First-principles data

[transition-state theory on r²SCAN+rVV10] W(110) (clean surface), reaction Ru(EtCp)2 → Ru(EtCp)* + EtCp* (Ru(EtCp)2 = bis(ethylcyclopentadienyl)ruthenium) at a full inhibitor layer of butanethiol (bound by BuSH → C4H9S* + ½ H2; 6.1 per nm²), at a gas pressure of 10 Pa, in a 1.48 nm² simulation cell (remark: not checked against measurements; from a constrained structure, not a true saddle; the final products' energy is unknown; the inhibitors move aside, over an unknown barrier; with estimated vibrations): log10 of the site-normalised net rate (s⁻¹) at 150 °C, parallel reactions not considered = -118.0, log10 of the site-normalised net rate (s⁻¹) at 250 °C, parallel reactions not considered = -95.8, log10 of the site-normalised net rate (s⁻¹) at 350 °C, parallel reactions not considered = -80.7
[transition-state theory on optB88-vdW//r²SCAN+rVV10] amorphous SiO2 surface with an OH density of 4.1 nm⁻², reaction O-[C10H23Si]* + HfCl4 → O-HfCl3* + [C10H23Si]Cl at a full inhibitor layer of (dimethylamino)dimethyl(octyl)silane (bound by SiMe2(nOct)(NMe2) + H* → SiC10H23* + C2H7N; 2.8 per nm²), at a gas pressure of 10 Pa, in a 1.45 nm² simulation cell (remark: not checked against measurements; an unconfirmed saddle; one patch of a glass that a learned potential made; the slab has a lower form; with estimated vibrations): log10 of the site-normalised net rate (s⁻¹) at 150 °C, parallel reactions not considered = -19.7, log10 of the site-normalised net rate (s⁻¹) at 250 °C, parallel reactions not considered = -16.1, log10 of the site-normalised net rate (s⁻¹) at 350 °C, parallel reactions not considered = -13.7
[transition-state theory on rev-vdW-DF2//r²SCAN+rVV10] amorphous HfO2 surface with an OH density of 6.7 nm⁻², reaction [C4H9S]* + GaMe3 → Me* + [C4H9S]GaMe2 (GaMe3 = trimethylgallium) at a full inhibitor layer of butanethiol (bound by BuSH + OH* → C4H9S* + H2O; 3.3 per nm²), at a gas pressure of 10 Pa, in a 1.19 nm² simulation cell (remark: not checked against measurements; from a constrained structure, not a true saddle; one patch of a glass that a learned potential made; the products lie above the transition state; with estimated vibrations): log10 of the site-normalised net rate (s⁻¹) at 150 °C, parallel reactions not considered = -7.5, log10 of the site-normalised net rate (s⁻¹) at 250 °C, parallel reactions not considered = -6.6, log10 of the site-normalised net rate (s⁻¹) at 350 °C, parallel reactions not considered = -5.9
[transition-state theory on r²SCAN+rVV10] pristine TiN(100), reaction Mo(CO)6 → Mo(CO)5* + CO* at a full inhibitor layer of methanethiol (bound by MeSH → CH3S* + ½ H2; 6.2 per nm²), at a gas pressure of 10 Pa, in a 1.78 nm² simulation cell (remark: not checked against measurements; from a constrained structure, not a true saddle; the final products' energy is unknown; with estimated vibrations): log10 of the site-normalised net rate (s⁻¹) at 150 °C, parallel reactions not considered = -34.5, log10 of the site-normalised net rate (s⁻¹) at 250 °C, parallel reactions not considered = -28.3, log10 of the site-normalised net rate (s⁻¹) at 350 °C, parallel reactions not considered = -24.1
[transition-state theory on optB88-vdW//r²SCAN+rVV10] Cu(111) (clean surface), reaction Si(NCO)4 → Si(NCO)3* + NCO* at a full inhibitor layer of butanethiol (bound by BuSH → C4H9S* + ½ H2; 6.1 per nm²), less one molecule per cell,, at a gas pressure of 10 Pa, in a 1.48 nm² simulation cell (remark: not checked against measurements; a higher saddle may lie on the way; from a constrained structure, not a true saddle; the product can fall back, so it assumes a further step that takes 1 s; with estimated vibrations): log10 of the site-normalised net rate (s⁻¹) at 150 °C, parallel reactions not considered = -29.3, log10 of the site-normalised net rate (s⁻¹) at 250 °C, parallel reactions not considered = -26.5, log10 of the site-normalised net rate (s⁻¹) at 350 °C, parallel reactions not considered = -24.5
[transition-state theory on r²SCAN+rVV10] Ru(0001) (clean surface), reaction C7H15F3NSi* → CH2* + C6H13F3NSi* at a full inhibitor layer of (dimethylamino)dimethyl(3,3,3-trifluoropropyl)silane (bound by SiMe2(C2H4CF3)(NMe2) → SiC7H15NF3* + ½ H2; 1.9 per nm²), 1.57 nm² of surface per supercell (remark: this method missed its lab check on layers' densities and losses; faster ways of decomposing weren't searched; the product can fall back, so it assumes a further step that takes 1 s; the products may lie far above their lowest places; with estimated vibrations): log10 of the site-normalised net rate (s⁻¹) at 150 °C, parallel reactions not considered = 4.9, log10 of the site-normalised net rate (s⁻¹) at 250 °C, parallel reactions not considered = 3.8, log10 of the site-normalised net rate (s⁻¹) at 350 °C, parallel reactions not considered = 3.1, log10 of the site-normalised net rate (s⁻¹) at 450 °C, parallel reactions not considered = 2.5